DFT results

formula  functional  interface energy [J/m²]
α-FeSi2/4H-SiC(0001) contact  r2SCAN  1.28